Computed values

When Sc3CBi (space group Pm-3m) is calculated with r2SCAN, the electrical resistivity at 300 K is 35 uOhm cm.